Formula  Case  Functional  Remark  Initial-state O 1s binding-energy shift (relative to its element's mean in the defect-free film) [eV]  Initial-state O 1s binding-energy shift (relative to the same atom without the defect) [eV]
a-InGaZnO₄  O atom (bonded to 1 In, 1 Ga and 1 Zn; 3.04 Å from the defect) at an O vacancy holding one H (charge +1; as H on metal; the missing O was bonded to 1 In and 3 Zn; nearest metals Zn at 1.8 Å, Zn at 2.0 Å, In at 2.2 Å, Zn at 2.6 Å and Ga at 3.3 Å)  r²SCAN  not checked against measurements; a learned potential made the glass; without the cell's charged background, about 0.2 eV higher per unit of positive charge; with the core hole its sign may differ  -0.05  0.22